Calculated properties

Within DFT-r2SCAN, an O atom (bonded to 3 Ga; 2.72 Å from the defect) at an O vacancy (charge 0; the missing O was bonded to 1 In, 1 Ga and 1 Zn; nearest metals Zn at 1.6 Å, Ga at 1.9 Å, In at 1.9 Å, Ga at 2.6 Å and Ga at 3.0 Å) in amorphous InGaZnO4 (remark: not checked against measurements; a learned potential made the glass; with the core hole its sign may differ) is found to have an initial-state O 1s binding energy relative to the average for oxygen in the defect-free film of 0.06 eV and an initial-state O 1s core-level binding energy shift relative to the same atom in the defect-free structure of 0.01 eV.